Simulation summary

Zr4CoAg (110) (P4/mmm) (9.0 Å film) was studied in HSE12s, where its N(E) within ~0.2 eV of EF equals 0.663 states/eV per atom and its highest spin moment of any atom equals 1.880 μ_B.